Simulation summary

At the SevenNet-0 (machine-learned potential) level, Mn2IrNi (space group C2/m) shows a formation energy of 0.0 eV/atom.
According to WC, KYCu10 (space group P6/mmm, no. 191) (remark: doubtful: it includes the strain energy of another functional's geometry) has a formation energy of 0.0 eV/atom.